DFT results

| formula | symmetry | case | functional | surface energy [J/m2] |
|---|---|---|---|---|
| (10-11)-oriented V2WMo2 surface | R-3m, No. 166 | film 10.8 angstroms in thickness | PET-OMAD-S (machine-learned potential) | 3.4 |
| (110)-oriented TiNiCuAl surface | F-43m, No. 216 | film 4.2 angstroms in thickness | PET-OMat-S (machine-learned potential) | 1.8 |